First-principles data

Si dangling bond (two Si and one O back bonds) near the interface of La-doped HfO2/SiO2/Si(001), 0.5 Å deep in Si, interface 1, top SiO2/Si(001) interface | HSE06 (remark: one site in one model; this method failed its lab check) | energy of the +1/0 charge transition level above the valence-band maximum of silicon: 0.22 eV | distance of the (+1/0) trap level below E_C of Si: 0.91 eV | (+1/0) charge transition level above the VBM of amorphous SiO2: 4.14 eV | (+1/0) charge transition level below the CBM of amorphous SiO2: 3.33 eV | (+1/0) charge transition level above the VBM of amorphous HfO2: 2.56 eV | (+1/0) charge transition level below the CBM of amorphous HfO2: 3.00 eV
dangling bond of Si3≡Si• type near the Si(001)/SiO2 interface (model 3), distance from interface 2 into the Si: 0.9 Å | TASK (remark: one site in one model; the same calculation in HSE06 failed its lab check) | energy of the 0/-1 charge transition level above the valence-band maximum of silicon: 0.77 eV
a Si vacancy near the interface of Si4O5N2 on Si(001), 8.9 Å into the Si from interface 2, at a site bonded to 4 Si | HISS (remark: one site in one model; a nearby site is lower; a lower state of another sort isn't counted; the defect moves or rebonds away from this site; the same calculation in HSE06 missed its lab check) | energy of the -1/-2 charge transition level above the valence-band maximum of silicon: 1.36 eV
twofold-coordinated N with a dangling bond (bonded to two Si) near the Si3N4/Si(111) interface, within non-crystalline Si3N4, 0.8 Å from interface no. 1 | HISS (remark: one site in one model; one charge is only metastable; the glass itself may hold the carrier; a nearby site is lower; a lower state of another sort isn't counted; the same calculation in HSE06 missed its lab check) | energy of the +1/0 charge transition level above the valence-band maximum of silicon: -0.63 eV
Si dangling bond (backed by two Si and one O) with P in place of the Si near the interface of HfO2 on Si(001), 0.5 Å deep in Si, interface 1, top HfO2/Si(001) interface | HSE06 (remark: one site in one model; one charge is only metastable; this method missed its lab check) | energy of the 0/-1 charge transition level above the valence-band maximum of silicon: 1.29 eV
an O vacancy near the interface of Al2O3 on Si(001), 5.4 Å into the amorphous Al2O3 from interface 1, the upper (001) face of Si against Al2O3, at a site bonded to 4 Al | TASK (remark: one site in one model; one charge is only metastable; the same calculation in HSE06 missed its lab check) | energy of the +1/0 charge transition level above the valence-band maximum of silicon: 1.42 eV
trivalent Si center back-bonded to two Si atoms and one O atom near the interface of Si(001)/SiO2/Hf0.5Zr0.5O2, 0.5 Å inside the Si from interface 4, where its bottom (001) surface meets SiO2 | TASK (remark: one site in one model; one charge is only metastable; the same calculation in HSE06 failed its lab check) | energy of the +1/0 charge transition level above the valence-band maximum of silicon: -0.18 eV